[DD-r2SCAN] InGaZnO4 (P2/m), Co on Ga's site, with its cations ordered, in its lowest form at each charge (remark: the spin is unsure; the supercell may bias an open shell's anisotropy; not checked against measurements): lowest eigenvalue of the elastic dipole tensor in charge state +1, with the Fermi level at the VBM (positive for lattice expansion) = -0.9 eV, median eigenvalue of P_ij for q = +1 and E_F = E_v (positive = lattice expansion) = -0.5 eV, P_max(q = +1, E_F = E_VBM), largest eigenvalue of the elastic dipole tensor (positive = expansion) = 1.0 eV
[r²SCAN] periclase (MgO), fluorine-on-oxygen substitution complexed with a nitrogen-on-oxygen substitution (F_O–N_O), charge-state-specific ground-state geometry (remark: the pair may not be bound; the supercell may bias an open shell's anisotropy; not checked against measurements): lowest eigenvalue of the elastic dipole tensor in charge state +2, with the Fermi level at the VBM (positive for lattice expansion) = 4.9 eV, median eigenvalue of P_ij for q = +2 and E_F = E_v (positive = lattice expansion) = 8.6 eV, P_max(q = +2, E_F = E_VBM), largest eigenvalue of the elastic dipole tensor (positive = expansion) = 10.1 eV
[GGA-PBEsol] Nb (Im3̄m, no. 229), substitutional germanium atom complexed with the vacancy (Ge_Nb–V_Nb), at the energy minimum of the migration path (remark: this method missed its lab check): minimum principal component of the elastic dipole tensor (positive = expansive) = -14.3 eV, middle principal value of the elastic dipole tensor P_ij (positive = expands the crystal) = -14.3 eV, largest eigenvalue of the defect force-dipole tensor (positive when the defect expands the lattice) = -11.2 eV
[HSE] zinc-blende GaP (F4̄3m, no. 216), boron interstitial (Bᵢ), at the energy minimum of the migration path (remark: not checked against measurements): lowest eigenvalue of the elastic dipole tensor in charge state +1, with the Fermi level at the VBM (positive for lattice expansion) = 0.5 eV, median eigenvalue of P_ij for q = +1 and E_F = E_v (positive = lattice expansion) = 8.3 eV, P_max(q = +1, E_F = E_VBM), largest eigenvalue of the elastic dipole tensor (positive = expansion) = 17.9 eV